First-principles data

One CO2 molecule in non-crystalline silicon oxycarbide containing 9 atom % C but no H (simulation cell Si42C10O64) (at one cell's lowest site, centred 2.9 Å from the nearest atom of the undisturbed glass, closest contact C to O 2.90 Å) was studied in r2SCAN+rVV10 (remark: not checked against measurements; the glass is a bond-switching model; for the intact gas, which may also react with the glass), where its solution energy (relative to the free gas, negative if bound) equals -0.55 eV and its ZPE correction to the solution energy equals 0.02 eV. An O vacancy (charge +1; the missing O was bonded to 2 In and 2 Zn; nearest metals In at 2.0 Å, Zn at 2.1 Å, In at 2.5 Å, Zn at 2.6 Å and Zn at 3.4 Å) in amorphous indium zinc oxide with an atomic In:Zn ratio of 1:5 was studied in LAK on r2SCAN geometries (remark: not checked against measurements; a learned potential made the glass; it may ionize in a larger cell; this form is never the stable one in HSE06), where its square root of the second central moment of the full EPR spectrum due to In, Ga and H hyperfine interactions equals 415.9 mT, its standard deviation σ of the entire In, Ga and H hyperfine pattern in ESR after removing the nucleus with the largest contribution equals 14.1 mT and its fractional spin participation ratio in a supercell of approximately 150 atoms equals 0.051. Within r2SCAN+rVV10, a bilayer of GaSe-type Ga2SSe (Se-Ga-Ga-S from the bottom) on H-MoTe2 with its upper layer shifted 5/12 of the cell's long diagonal from AbA AccA stacking (sites lettered from the bottom, anions in capitals, strained to a common lattice, AbA BaaB is at 1/3) (remark: not checked against measurements) is found to have an energy relative to AbA BaaB stacking of 9.72 meV per unit cell, an interlayer distance between facing atomic planes of 3.518 Å and a Δφ (electrostatic potential in vacuum, above minus below) of -169.1 mV. An H atom (neighbours In at 1.82 Å (which has 4 O), In at 1.99 Å (4 O); nearest O at 2.48 and 2.71 Å) at an O vacancy holding one H (charge +1; as H on metal; the missing O was bonded to 3 In; nearest metals In at 2.1 Å, In at 2.1 Å, In at 2.1 Å, Ga at 3.5 Å and In at 3.8 Å) in amorphous multicomponent oxide with In, Ga and Zn cations in a mole ratio of 3:1:1 was studied in HSE06 on r2SCAN geometries (remark: such values missed their lab check, which had only other elements; a learned potential made the glass), where its ²H C_Q equals 0.066 MHz and its ηQ equals 0.13. Within rev-vdW-DF2, the reaction of adsorbed HfCl2 with adsorbed H to form adsorbed HfCl and HCl on the Si-terminated (210) surface of HfSi (lattice constants b < c < a) (remark: this method missed its lab check; freeing the products takes more than this barrier; the saddle is mainly another motion than the bond's breaking; a reactant or product has no intact minimum) is found to have an activation energy relative to the separately adsorbed reactants of 2.74 eV. Mn incorporated on the Hf sublattice (Mn_Hf) in baddeleyite-type hafnium(IV) oxide (charge +2, spin 5/2, about C1 symmetry, nucleus: O with 3 Hf at 2.14 to 2.20 Å, 2.92 Å from the atom with the most spin) was studied in HSE06, where its p-orbital spin population in the atom's PAW sphere equals 0.636 electrons. Within LDA on rescaled PBEsol geometries, the close-packed steps (A and B in turn) on the (0001) surface of Co (P63/mmc) (unreconstructed, one layer high, from the vicinal (01-14) surface with terraces 4.2 Å wide, mean of two alternating steps) (remark: such dipoles came out smaller than the few measured ones) is found to have a step dipole per period along the edge (positive values lower the work function) of 0.154 D. gaseous WO(OH) (name: hydroxooxotungsten) was studied in ωB97M-V//ωB97X-D3(BJ) (remark: a ground state's spin is unsure), where its W 6s contribution to the orbital occupied by the extra electron at the optimized anion geometry equals 69 %, its W 5d contribution to the orbital occupied by the extra electron at the optimized anion geometry equals 23 %, its contribution from outside the free atoms' occupied shells to the extra electron's orbital in the optimised anion equals 5 % and its r_rms of the extra electron's orbital in the relaxed anion equals 2.1 Å.